At the r2SCAN ΔSCF on r2SCAN+rVV10 geometries level, a surface Ge atom (bonded to 4 Ge, and to Ru of the adsorbate; 1.9 Å below the adsorbate-free surface's top heavy atom) beside intact adsorbed Ru(EtCp)2 on bare Ge(100), with buckled dimers (p(2×2)) (coverage 0.78 per nm²) (remark: its lab check passed, but had no case like this; partly dissociated, with a bond stretched by over 18%; a 3p hole stands in for the 3d one) shows an EB(Ge 3d5/2) (adsorbate-free surface E_vac = 0, calibrated to one experimental line) of 33.88 eV, an EB(Ge 3d5/2) − EB(substrate Ge 3d5/2) of 0.08 eV, an initial-state component of the Ge 3d5/2 binding energy shift with respect to the substrate line of 0.11 eV and a final-state component of the Ge 3d5/2 CLS (referenced to the substrate line) of -0.03 eV.